{"formula": "ZrO2 + 6.25 at.% Gd (cation basis), orthorhombic Pbca, antipolar, with 1.56% of O sites empty to balance the dopant charge", "case": "coherent with the (001) plane of the polar phase at -2% biaxial strain, in its own most stable orientation, one SQS supercell (Zr30Gd2O63)", "xc": "LDA", "remark": "not checked against measurements", "shortest edge length of the pseudo-cubic unit cell [Å]": 4.942, "middle pseudocubic lattice parameter [Å]": 5.111, "max(apc, bpc, cpc) [Å]": 5.236}
{"formula": "ZrO2 + 6.25 at.% Y (cation basis), orthorhombic Pbca, antipolar, with 1.56% of O sites empty to balance the dopant charge", "case": "fully relaxed, single Zr30Y2O63 SQS", "xc": "r2SCAN+rVV10", "shortest edge length of the pseudo-cubic unit cell [Å]": 5.049, "middle pseudocubic lattice parameter [Å]": 5.112, "max(apc, bpc, cpc) [Å]": 5.271}